First-principles data

4H-SiC (P63mc), B on Si's site next to B on Si's site, 4H polytype, charge 0, on the Si site with 4 C at 1.89 to 1.90 Å | r²SCAN (remark: such values missed their lab check) | C 1s binding energy shift relative to defect-free bulk in the initial-state approximation (single atom 4.0 Å from the defect centre) 0.17 eV | Si 2p binding energy shift relative to defect-free bulk in the initial-state approximation (single atom 4.4 Å from the defect centre) 0.15 eV | C 1s binding energy shift relative to defect-free bulk in the initial-state approximation (single atom 6.1 Å from the defect centre) 0.23 eV